Calculated properties

* amorphous Al2O3 with 7.2 F per nm², surface Al atom (bonded to 4 O and F, and to O of the adsorbate; 1.7 Å below the adsorbate-free surface's top heavy atom) beside intact adsorbed hexafluoroacetylacetone (enol), coverage 0.90 per nm²: PBEsol ΔSCF on r²SCAN+rVV10 geometries (remark: its lab check passed, but had no case like this; one small patch, and a learned potential made the glass; the surface is metastable, as it has a lower form; its calibration, in a metal, may not carry over) Al 2p3/2 binding energy (referenced to the vacuum level of the adsorbate-free surface, calibrated to one measured line) 81.58 eV
* bare AlN (10-10) substrate, surface Al atom (bonded to 3 N, and to O of the adsorbate; level with the adsorbate-free surface's top heavy atom; Al-N 1.87 to 1.90 Å, Al-adsorbate O 1.88 Å; one of 3 alike) beside intact adsorbed W(CO)6, θ = 1.08 nm⁻²: r²SCAN ΔSCF on r²SCAN+rVV10 geometries (remark: its lab check passed, but had no case like this; its calibration, in a metal, may not carry over; at best metastable, as a reacted form is lower; a bond of the surface opens) Al 2p3/2 binding energy (referenced to the vacuum level of the adsorbate-free surface, calibrated to one measured line) 78.86 eV
* bare (111)-oriented aluminum surface, surface Al atom (bonded to 9 Al, and to Ni of the adsorbate; 0.1 Å above the adsorbate-free surface's top heavy atom; one of 3 alike) beside the adsorbed product of the step Ni(CO)4 → Ni(CO)3* + CO*, θ = 0.91 nm⁻²: PBEsol ΔSCF on r²SCAN+rVV10 geometries (remark: its lab check passed, but had no case like this; the product may have lower forms) Al 2p3/2 core-level binding energy relative to EF (calibrated against one experimental peak) 72.85 eV, Al 2p3/2 chemical shift referenced to the substrate's own Al 2p3/2 line 0.21 eV